Simulation summary

DFT (r2SCAN) run on Nb₂Mo₅ (space group R-3m) finished: mean atomic volume = 16.3 Å³/atom